First-principles data

With LAK with a full core hole on r²SCAN geometries, we obtain for an O atom (neighbours Ga at 1.91 Å (which has 5 O), Zn at 2.01 Å (5 O), In at 2.08 Å (4 O); 2.61 Å from the defect) at an O vacancy (charge 0; the missing O was bonded to 2 In, 1 Ga and 1 Zn; nearest metals In at 1.8 Å, Zn at 1.9 Å, Ga at 2.2 Å, In at 2.7 Å and Zn at 3.2 Å) in a-InGaZnO$_4$ (remark: such values missed their lab check; a learned potential made the glass) a change in oxygen K-edge X-ray absorption onset energy from that of the same atom without the defect of -0.34 eV and an O K-edge XAS centroid shift vs. the same atom in the defect-free structure of -0.22 eV.